alpha-Al2O3, Sn atom occupying an Al lattice site (Sn(Al)), defects of charge -1 at 1×10²⁰ cm⁻³, no scattering by free electrons or holes, mean over crystal directions
functional: PBEsol (partly with r2SCAN force constants) + T-matrix and Boltzmann transport
remark: the same calculation in r2SCAN missed its lab check on dopants that give free carriers; the defect's scattering is probably a little low; may not be converged in the phonon mesh
κ_L at 200 K: 38.6 W m⁻¹ K⁻¹
κ_L at 400 K: 18.9 W m⁻¹ K⁻¹
κ_L at 600 K: 13.1 W m⁻¹ K⁻¹

monoclinic ZrO2 (No. 14), Mo atom occupying a Zr lattice site (Mo(Zr)), overall spin moment 2 μB when the defect charge is 0, 3 μB when it is -1
functional: HISS
remark: this method missed its lab check
acceptor ionization energy (0/−): 4.32 eV
(0/−) thermodynamic transition level below the conduction band edge: 1.82 eV

one Sb atom on free-standing monolayer 1T-HfS2 with one S vacancy in the upper face, where it lands from below
functional: r2SCAN+rVV10
remark: this method missed its lab check
out-of-plane position relative to the sheet centre plane: -3.24 Å

ScAl7N8 (scandium aluminum nitride) (No. 8), Sn atom occupying an Al lattice site (Sn(Al)), ordered alloy, substitution at a 2a site surrounded by 4 nitrogen atoms on average 1.91 Å away, grown to best favour this substitution, with tin and aluminum chemical potentials of 0 and -2.23 eV referenced to the pure elements
functional: r2SCAN with HSE06 band edges
remark: the host itself is unstable; the chemical potentials are unsure; not checked against measurements
formation energy at the VBM for charge state +1: -1.04 eV
formation energy at the VBM for charge state 0: 3.12 eV
formation energy at the VBM for charge state -1: 7.33 eV
formation energy at the VBM for charge state -2: 12.54 eV
formation energy at the VBM for charge state -3: 18.08 eV
defect formation energy at mid-gap: 1.64 eV

post-reaction complex for the gas-phase ligand metathesis MoO2F2 + AlH(CH3)2 → MoH(O)2F + Al(CH3)2F, singlet state
functional: ωB97X-D3(BJ)
entropy relative to the separated reactants at 298 K and 1 bar: -174.1 J/(mol K)
r(O–Al) for the extra bond linking the two reactants: 1.94 Å
Mayer bond order for the additional inter-reactant O-Al bond: 0.51
Hirshfeld partial charge summed over the first reactant's atoms: -0.07 e

loss of one O atom from adsorbed HCHO to the Pt(111) surface, leaving CH2* and O*
functional: optB88-vdW//rev-vdW-DF2
remark: the same calculation in rev-vdW-DF2 missed its lab check
forward activation barrier from the adsorbed reactant: 1.49 eV
apparent activation energy relative to the gas-phase reactant: 0.82 eV

RuO(Me-amd)* decomposition to RuO* and Me-amd* on Ru(10-11), Me-amd: N,N'-dimethylacetamidinate
functional: rev-vdW-DF2
remark: this method puts whole depositions too far uphill
energy change of the surface reaction, each species adsorbed on its own: -0.02 eV

addition reaction WO2Cl2 + SiH2Cl2 → WO(SiH2ClO)Cl3 in the gas phase
functional: PBE0-D3(BJ)//ωB97X-D3(BJ)
remark: not checked against measurements
Δ‡H at 298 K (singlet PES, referenced to separated reactants): 38.3 kJ mol⁻¹

monoclinic HfO2, F atom occupying an O lattice site neighboring an O vacancy defect (F(O)–v(O)), 4-fold Hf-coordinated O site (mean distance 2.20 Å) and 3-fold Hf-coordinated O site (mean distance 2.08 Å), total magnetic moment 1 μB for q = +2 and 0 μB for q = +1, metastable configuration for q = +2
functional: HSE06 hybrid DFT
remark: the pair isn't bound at some charges
(2+/+) thermodynamic transition level above the valence band edge: 3.41 eV
(2+/+) thermodynamic transition level below the conduction band edge: 2.31 eV

GaN (gallium nitride) (No. 186), wurtzite, (0001)[1-100] shear at a fixed hydrostatic pressure of 4 GPa, other stress components relaxed, stress and strain relative to the hydrostatic state
functional: r2SCAN meta-GGA
shear stress based on instantaneous area at a shear strain γ of 21%: 17.1 GPa
shear stress based on instantaneous area at a shear strain γ of 24.5%: 18.8 GPa
shear stress based on instantaneous area at a shear strain γ of 28%: 20.1 GPa
shear stress based on instantaneous area at a shear strain γ of 31.5%: 21.0 GPa
shear stress based on instantaneous area at a shear strain γ of 33%: 21.1 GPa
shear stress based on instantaneous area at a shear strain γ of 35%: 20.9 GPa

gaseous WF4(OH), name: tetrafluoro(hydroxo)tungsten
functional: r2SCAN-D4//ωB97X-D3(BJ)
remark: not checked against measurements; a ground state's spin is unsure
adiabatic electron affinity (EA_a): 1.55 eV
anion VDE: 2.23 eV

electron-impact cracking of RuI(CO) gas to Ru(CO)⁺ + I + 2e⁻
functional: PBE0-D3(BJ)//ωB97X-D3(BJ)
remark: not checked against measurements; a ground state's spin is unsure
thermochemical threshold at 0 K: 10.10 eV

aqueous oxidation of the Si-Si bond of Si(SiH3)F2-SiH3 (a cluster model of silicon) by H2O2 with F⁻, stepwise oxidation mechanism, with 3 additional explicit waters, etchant as a preformed complex at 1 M
functional: ωB97M-V/C-PCM//B3LYP-D4
remark: this method missed its lab check
Gibbs free energy barrier at 25 °C (largest rise from the reactants or any preceding minimum, including off-path minima): 49.9 kJ mol⁻¹
log10 of the Eyring rate constant per bond (s⁻¹) at 25 °C and 1 M preassociated etchant: 4.0

Si0.5Ge0.5(100)-(2×1) with the dangling bond of every dimer atom saturated by one H, C atom (in C2H5; bonded to 2 H and C, and to Si of the surface) of reacted C2H4 (turned into C2H5 (with H from the slab, on Si)), θ = 0.82 nm⁻²
functional: HSE06 ΔSCF on r2SCAN+rVV10 geometries
remark: one random arrangement of the alloy; other products may be lower
C 1s binding energy (referenced to the vacuum level of the adsorbate-free surface, calibrated to one measured line): 288.79 eV

bare a-InGaZnO4, N atom (in C2H6N; bonded to 2 C, and to Ga of the surface) of the adsorbed product of the step Ta(NMe2)5 → Ta(NMe2)4* + NMe2*, θ = 0.86 nm⁻²
functional: PBEsol ΔSCF on r2SCAN+rVV10 geometries
remark: not checked against measurements; one small patch, and a learned potential made the glass; the product may have lower forms
core-level N 1s binding-energy shift (relative to N bonded to 2 C and Ta in gaseous Ta(NMe2)5, the mean over its unlike such atoms): 1.05 eV

molybdenum (321) surface with adsorbed (CH3)3CN, slab area 1.11 × 10⁻¹⁴ cm² per cell
functional: RPBE//rev-vdW-DF2
remark: not checked against measurements
Ē_f per adsorbate (θ = 0.9 nm⁻², zero of energy: CH4(g), NH3(g), H2(g)): 2.57 eV
Ē_f per adsorbate (θ = 1.8 nm⁻², zero of energy: CH4(g), NH3(g), H2(g)): 2.60 eV
Ē_f per adsorbate (θ = 2.7 nm⁻², zero of energy: CH4(g), NH3(g), H2(g)): 2.67 eV
Ē_f per adsorbate (θ = 3.6 nm⁻², zero of energy: CH4(g), NH3(g), H2(g)): 3.07 eV
Ē_f per adsorbate (θ = 4.5 nm⁻², zero of energy: CH4(g), NH3(g), H2(g)): 3.84 eV

LaNi2B2C (I4/mmm), r2SCAN structure
functional: r2SCAN meta-GGA
mean Fermi velocity v_F: 5.27 ×10⁵ m/s

α-quartz SiO2(0001) with 9.7 geminal OH groups per nm², etch step (*O)SiF3 + HF(g) → *OH + SiF4(g) (HF breaking the last Si-O back bond, with a neighbouring group of the surface as the proton's relay; once the site has reacted with 1 HF), periodic surface cell, 1.44 nm² in area
functional: r2SCAN+rVV10
length of the new O-H bond in the product (shorter of two): 0.96 Å
length of the new O-H bond in the product (longer of two): 0.98 Å

gaseous WH2Cl2⁻, quartet, anion of: dichlorodihydridotungsten
functional: ωB97X-D3(BJ)
ZPVE: 0.336 eV
highest ν_harm: 1936 1/cm

e + CF3NF2 → NF2 + CF3+ + 2e (dissociative ionization, gas phase), parent molecule: pentafluoromethylamine
functional: ωB97M-V//ωB97X-D3(BJ)
thermochemical threshold at 0 K: 11.65 eV

adsorbate-free Ir(111), surface Ir atom (bonded to 9 Ir, and to O of the adsorbate; 0.1 Å above the adsorbate-free surface's top heavy atom; one of 2 alike) beside intact adsorbed OH, θ = 0.98 nm⁻²
functional: RPBE ΔSCF on r2SCAN+rVV10 geometries
E_B(Ir 4f7/2) (E_F = 0, calibrated to one experimental line): 60.62 eV
Ir 4f7/2 BE shift from the substrate signal: -0.19 eV

initially bare AlN(10-10), after replacing 2.2 N per nm² by 3 F each, 0.93 nm² cell
functional: RPBE//r2SCAN+rVV10
vacuum-level shift ΔE_vac from the unmodified surface, with the slab-interior potential as reference: 2.37 eV

gas-phase abstraction TiCpCl3 + H → TiCpCl2 + HCl
functional: transition-state theory with Eckart tunneling on PW6B95-D3(BJ)//ωB97X-D3(BJ)
remark: not checked against measurements
log10(k_∞/cm³ molecule⁻¹ s⁻¹) at 100 °C: -13.1
log10(k_∞/cm³ molecule⁻¹ s⁻¹) at 200 °C: -12.7
log10(k_∞/cm³ molecule⁻¹ s⁻¹) at 300 °C: -12.4
log10(k_∞/cm³ molecule⁻¹ s⁻¹) at 400 °C: -12.1

Al(CH3)3 adsorbed on Al/Ni-terminated NiAl(110) precovered with 7.5 Cl per nm², 0.94 nm² cell
functional: rev-vdW-DF2
remark: this method missed its lab check on clean surfaces; it binds differently on the clean surface
adsorption energy penalty vs. the clean surface (positive = weaker binding): 0.34 eV